DFT results

Q: What does PBEsol give for a Ca2Cu2Ga(100) slab (space group Immm) (t_film = 8.5 Å)?
A: The E_surf is 0.98 J/m^2.

Task: estimate the PBEsol result for a RuNi4(001) slab (space group Immm) (t_film = 12.4 Å).
Answer: E_surf 2.55 J/m^2

Q: What does LDA give for a W3MoCr2(110) slab (space group P4/mmm) (t_film = 6.5 Å) (remark: doubtful: it includes the strain energy of another functional's geometry)?
A: The E_surf is 3.55 J/m^2.

Q: What does r2SCAN+SOC give for a Mg3IrCu(001) slab (space group Cmcm) (t_film = 8.9 Å) (remark: doubtful: it includes the strain energy of another functional's geometry)?
A: The E_surf is 1.20 J/m^2.

Task: estimate the PET-MAD-S 1.6 (machine-learned potential) result for a CsGeBiBr6(11-20) slab (space group P312) (t_film = 7.3 Å).
Answer: E_surf 0.08 J/m^2

Task: estimate the HISS result for an Ag6Al(0001) slab (space group R-3) (t_film = 7.0 Å) (remark: doubtful: it includes the strain energy of another functional's geometry).
Answer: E_surf 0.88 J/m^2

Task: estimate the r2SCAN result for a 3R-AgInO2(10-10) slab (t_film = 4.7 Å).
Answer: E_surf 1.70 J/m^2

Q: What does r2SCAN give for a CaHfS3(100) slab (space group Pnma) (t_film = 10.4 Å)?
A: The E_surf is 0.73 J/m^2.

Q: What does PBEsol give for a Sr3PbTe4(110) slab (space group P4/mmm) (t_film = 16.4 Å)?
A: The E_surf is 0.31 J/m^2.

Q: What does r2SCAN+D4 give for an In5P2As3(100) slab (space group I-4m2) (t_film = 8.5 Å)?
A: The E_surf is 0.71 J/m^2.

Task: estimate the HISS result for the (11-20) surface of Mg2Cd3S5 (space group R-3m) (7.5 Å film) (remark: doubtful: it includes the strain energy of another functional's geometry).
Answer: E_surf 0.75 J/m^2

Task: estimate the HSEsol result for a Cu2GeSe3(100) slab (space group Cmc2_1) (t_film = 17.5 Å) (remark: doubtful: it includes the strain energy of another functional's geometry).
Answer: E_surf 0.24 J/m^2